Au2GeSSe2 [Cmc21, no. 36] | PBEsol (remark: without LO-TO splitting) | highest Γ-point phonon frequency: 375 cm⁻¹
Sr2AlNbO6 [I4/m, no. 87] | MACE-MPA-0 (machine-learned potential) (remark: without LO-TO splitting) | highest Γ-point phonon frequency: 792 cm⁻¹
Zr2Pt2GaSb [I-42d], at 4 GPa | r2SCAN | lowest zone-centre optic mode frequency (negative when imaginary): 101.5 cm⁻¹
Sr2ScBiO6 [I4/m, no. 87] | PBEsol | calculated smallest direct gap: 2.054 eV
Sn2HfGeP4 [Cm, no. 8] | r2SCAN | average electron effective mass: 0.54 mₑ
Pt2Pd2Cd [Immm] | PET-OMat-S (machine-learned potential) | bulk modulus B_0: 167 GPa
TaZrVN3 [P-6, no. 174] | HSE06 | calculated band gap E_g: 0.00 eV
Ti2CuPdGa2 [P-6m2, no. 187] | SCAN | density of states within about 0.2 eV of the Fermi energy: 0.727 states/eV per atom